{"formula": "Zr7TaO16", "sg": "P1", "xc": "HSE06", "calculated band gap [eV]": 1.03}
{"formula": "La5PSe4", "sg": "I4/mmm", "xc": "r²SCAN+rVV10", "calculated band gap [eV]": 0.00}
{"formula": "Hf₃BeN", "sg": "Cmcm", "xc": "r2SCAN", "net magnetic moment [μB per atom]": 0.00}
{"formula": "InGaSb2", "sg": "I-42d", "xc": "r²SCAN+rVV10", "bulk modulus [GPa]": 51}
{"formula": "GdPt2In", "sg": "P63/mmc", "xc": "r2SCAN", "formation energy [eV per atom]": -1.03}
{"formula": "In₂SnTe", "sg": "I4̄2d", "xc": "QSGW", "calculated band gap [eV]": 0.31}
{"formula": "(210) TaFeSi surface", "sg": "Pnma", "case": "slab: large", "xc": "r2SCAN", "adsorption energy of OH by r2SCAN [eV]": -1.183}
{"formula": "(001) Ir₂Pd surface", "sg": "Immm", "xc": "r2SCAN", "work function [eV]": 4.87}
{"formula": "(010) Hf₃Ni₄As₄ surface", "sg": "Pm", "case": "slab: large", "xc": "BEEF-vdW, on RPBE's structures", "adsorption energy of Cl by BEEF-vdW [eV]": -2.34}
{"formula": "(101̄4) MnBe₂Si surface", "sg": "R3m", "xc": "r2SCAN", "surface energy [J/m²]": 1.34}
{"formula": "BiScS₃", "sg": "R3c", "xc": "HSE06", "calculated least direct gap [eV]": 2.45, "calculated band gap with spin-orbit coupling [eV]": 1.63}
{"formula": "NiSi2", "sg": "Fm-3m", "xc": "r2SCAN", "formation energy [eV per atom]": -0.35, "experiment": "formation enthalpy = -20.7 kcal/mol (CaF2 type)"}
{"formula": "sodium tetrachloroindate (NaInCl₄)", "sg": "C2/m", "xc": "r²SCAN+rVV10", "formation energy [eV per atom]": -1.68}
{"formula": "YMoB₄", "sg": "Pbam", "xc": "r2SCAN", "formation energy [eV per atom]": -0.67}
{"formula": "Ta₃Ni₄", "sg": "I4/mmm", "xc": "r2SCAN", "volume [Å³ per atom]": 13.7}
{"formula": "Zr₄NbTe₄", "sg": "I4/m", "xc": "r²SCAN+rVV10", "shear modulus [GPa]": 32, "Young's modulus [GPa]": 84}
{"formula": "SrAu₁₁Ga", "sg": "C2/m", "xc": "r2SCAN", "formation energy [eV per atom]": -0.25}
{"formula": "(114) LaY₂Ge₄ surface", "sg": "Immm", "xc": "r2SCAN", "work function [eV]": 3.47}
{"formula": "K2SO4", "sg": "Pnma", "xc": "G0W0@r²SCAN, before the exciton", "calculated band gap by G0W0, before the exciton [eV]": 9.05}
{"formula": "AgAlCr₄Te₈", "sg": "F4̄3m", "xc": "r2SCAN", "shear modulus [GPa]": 25, "Young's modulus [GPa]": 65}
{"formula": "Sr₁₆GeV₇O₃₂", "sg": "P1̄", "xc": "r²SCAN+U", "volume [Å³ per atom]": 13.2}
{"formula": "(100) U₂C₂Se surface", "sg": "C2/c", "case": "slab: large", "xc": "r2SCAN", "adsorption energy of H by r2SCAN [eV]": -0.61, "adsorption energy of CH3 by r2SCAN [eV]": 0.17, "adsorption energy of H less that of CH3 by r2SCAN [eV]": -0.78}
{"formula": "Fe₁₇O₁₈", "sg": "P1̄", "xc": "r²SCAN+U", "calculated band gap [eV]": 1.42}
{"formula": "Bi2SiO5", "sg": "Cmc21", "case": "neutral Bi vacancy", "xc": "r2SCAN", "change of the net moment by a vacancy [μB]": 1}